Simulation summary

Formula  Space group  Case  Functional  Remark  Specific surface energy [J/m²]
(0 0 1) As3 Ta1 W1 surface  C2/m  8.0 Å film  vdW-DF3-opt1  doubtful: it includes the strain energy of another functional's geometry  1.42
hexagonal YH3O3  P63/m  (0001) surface, 8.7 Å film  N12-SX  doubtful: it includes the strain energy of another functional's geometry  0.60
Ca5ZnIn4  P4/mmm  (110) surface, 8.0 Å film  PET-OMat-S (machine-learned potential)  doubtful: the cells may differ in a second way, such as a distortion that only some of them made, so their differences needn't come from the stated change  0.58
(1 0 0) Al2 O1 Y4 surface  I4/mmm  6.8 Å film  DFT (PBEsol)  -  1.18
(1 1 0) Au5 Cu1 surface  P4/mmm  4.0 Å film  AM05  -  1.49
Ba2Rh  P-3m1  (11-20) surface, 8.8 Å film  DFT (PBEsol)  -  0.40
CdHg2Se2Te  Cmc21  (110) surface, 13.2 Å film  r2SCAN+D3(BJ)-ATM  doubtful: it includes the strain energy of another functional's geometry  0.27
(1 0 0) Ga1 Rh2 Si1 Y1 surface  P4/nmm  6.1 Å film  HSE06 hybrid DFT  doubtful: it includes the strain energy of another functional's geometry  1.59
YZr4Ru5  P4/mmm  (101) surface, 9.6 Å film  r2SCAN meta-GGA  -  2.49
(1 1 0) B1 C3 Sc3 surface  P4/mmm  4.7 Å film  HSE06 hybrid DFT  doubtful: it includes the strain energy of another functional's geometry  1.20
(0 1 0) Hf1 Si1 Ti1 surface  Pnma  9.1 Å film  DFT-LDA  doubtful: it includes the strain energy of another functional's geometry  2.43
(11-20) Fe1 Ir2 surface  P-3m1  6.7 Å film  r2SCAN meta-GGA  -  2.82
(10-11) In2 Sn7 surface  P-31m  8.5 Å film  vdW-DF-cx  doubtful: it includes the strain energy of another functional's geometry  0.59
(0 1 0) Al1 Ni2 Pt3 surface  Cmmm  17.4 Å film  HSE06 hybrid DFT  doubtful: it includes the strain energy of another functional's geometry  1.78
Ag6Al  R-3  (0001) surface, 9.3 Å film  r2SCAN meta-GGA  -  0.95
La3GaSi  P21/m  (010) surface, 9.7 Å film  HSE06 hybrid DFT  doubtful: it includes the strain energy of another functional's geometry  0.91
ScPt5Zn4  P4/mmm  (110) surface, 4.1 Å film  r2SCAN meta-GGA  -  1.60
(1 1 0) B1 P1 Si2 surface  I-42d  15.8 Å film  SevenNet-l3i5 (machine-learned potential)  -  1.29
(0 0 1) Se1 Sr3 Te2 surface  Immm  13.8 Å film  optB88-vdW  doubtful: it includes the strain energy of another functional's geometry  0.75
(1 1 0) Heusler ScPt2In surface  -  11.5 Å film  BLYP  doubtful: it includes the strain energy of another functional's geometry  0.70
VRh2Ga  P4/mmm  (110) surface, 5.9 Å film  DFT (PBEsol)  -  2.28
TiRh5Zn2  I4/mmm  (100) surface, 9.8 Å film  r2SCAN meta-GGA  -  2.25
(11-20) Co2 In1 Ni2 Sb1 surface  P-6m2  4.2 Å film  DFT (PBEsol)  not the ground state  1.15
(1 0 0) Cs1 S2 Se1 Ti1 surface  P-1  5.4 Å film  r2SCAN meta-GGA  -  0.24
(11-20) Cd3 Mg1 S1 Te3 surface  P3m1  4.5 Å film  DFT (PBEsol)  -  0.23
Ni3Al2  Fdd2  (100) surface, 6.3 Å film  HSE06 hybrid DFT  doubtful: it includes the strain energy of another functional's geometry  2.04
(0 0 1) MnP-type FeAs surface  -  5.9 Å film  BEEF-vdW  not the ground state; doubtful: it includes the strain energy of another functional's geometry  1.35
(1 0 0) Nb4 W5 surface  I4/mmm  14.4 Å film  HISS  doubtful: it includes the strain energy of another functional's geometry  4.05
(1 1 0) Au5 Sc1 Y4 surface  P4/mmm  7.4 Å film  HSE06 hybrid DFT  doubtful: it includes the strain energy of another functional's geometry  1.10
(1 0 0) Cu1 Pd2 Zr1 surface  Pmmn  4.6 Å film  r2SCAN meta-GGA  -  1.57
(0 1 0) Cd4 S3 Se2 Zn1 surface  Cm  4.1 Å film  r2SCAN meta-GGA  -  0.34
CuIn  P6/mmm  (10-10) surface, 15.3 Å film  WC  doubtful: it includes the strain energy of another functional's geometry  1.17